- Si substituting for Hf at the (101) twin boundary in monoclinic HfO2, charge state 0, one solute atom per 0.82 nm²: PBEsol (remark: not checked against measurements) energy change on moving the solute from a substitutional site in bulk HfO2 to the most stable segregation site -0.91 eV